## Al3Zr (I4/mmm), free-standing 1.94 nm thick (001) film, D023 structure, 13 atomic layers, both faces Al-terminated and cut 2.14 Å above the next Al/Zr layer
DFT (r2SCAN) results
relaxed interlayer spacing (layers 1 and 2 from the top): 2.087 Å
relaxed interlayer spacing (layers 2 and 3 from the top): 0.056 Å
relaxed interlayer spacing (layers 3 and 4 from the top): 2.058 Å

## NiSi (Pnma), freestanding (100) thin film (t = 1.28 nm), 20 atomic layers, Si termination top and bottom, bulk-truncated d_12(Si–Ni) = 0.87 Å, ordered Cl adatoms (5.4 nm⁻²) on the top face only
DFT (r2SCAN) results
relaxed interlayer spacing (layers 1 and 2 from the top): 0.770 Å
relaxed interlayer spacing (layers 2 and 3 from the top): 0.103 Å
relaxed interlayer spacing (layers 3 and 4 from the top): 0.811 Å

## Si2Ti (Fddd), freestanding (001) thin film (t = 2.98 nm), cell axes a, b, c in order of increasing length, atomic layers: 14, adsorbate: ordered atomic N on the top side, areal density: 5.1 atoms/nm²
DFT (r2SCAN) results
remark: magnetic here, unlike the bulk, perhaps spuriously
relaxed interlayer spacing (layers 1 and 2 from the top): 2.152 Å
relaxed interlayer spacing (layers 2 and 3 from the top): 2.138 Å
relaxed interlayer spacing (layers 3 and 4 from the top): 2.129 Å

## OsSi (Pm-3m), freestanding (110) thin film (t = 0.62 nm), thickness of 3 atomic planes
DFT (r2SCAN) results
relaxed interlayer spacing (layers 1 and 2 from the top): 2.050 Å
relaxed interlayer spacing (layers 2 and 3 from the top): 2.049 Å